DFT results

Crystal	Theory	Nearest-neighbour distance to Ag at the saddle point for the most facile hop [Å]	Adatom height at the transition state of the easiest hop, relative to the clean surface's outermost atom [Å]	q_Bader(TS), lowest-barrier hop [e]	Hirshfeld spin moment (absolute value) of the diffusing adatom at the top of the lowest hopping barrier [μ_B]
isolated Pt adatom on Ag(111) under 3% biaxial tensile strain	r²SCAN+rVV10	2.57	1.79	-0.46	0.00